formula; case; method; remark; result
reaction Ru(MeCp)2* → Ru(MeCp)* + (MeCp)* on Ru(0001) precovered with 7.5 CO per nm²; slab cell with a surface area of 1.59 nm²; RPBE//rev-vdW-DF2; any barrier to entering the layer is left out; energy of the transition state relative to the gas-phase reactant 3.04 eV
elementary step Ir(acac)(CO)2* → Ir(acac)(CO)* + CO* on the iridium (211) surface predosed with 5.5 H per nm²; 1.82 nm² cell, acac: acetylacetonate; r²SCAN+rVV10//rev-vdW-DF2; the same calculation in rev-vdW-DF2 missed its lab check on clean surfaces' barriers; "energy of the transition state relative to the gas-phase reactant -3.56 eV; energy of the transition state less that on the clean surface, both relative to the gas 1.53 eV"
breakup of surface-bound (CH3)2NNH2 into adsorbed N(CH3)2 and NH2 fragments on the (111) face of rhodium already carrying 3.0 PF3 per square nanometer; slab cell with a surface area of 1.01 nm²; RPBE//rev-vdW-DF2; "the layer rearranges into a higher form than its reference, and a lower one may exist; any barrier to entering the layer is left out"; energy of the transition state relative to the gas-phase reactant 0.40 eV
elementary step Al(CH3)3* → Al(CH3)2* + CH3* on Mo(321) in the presence of 7.2 preadsorbed CH3 per nm²; slab cell with a surface area of 1.11 nm²; RPBE//rev-vdW-DF2; "the saddle has no imaginary mode on a rigid slab; the layer rearranges into a higher form than its reference, and a lower one may exist; the search may have missed a lower arrangement of the layer"; energy of the transition state relative to the gas-phase reactant 2.18 eV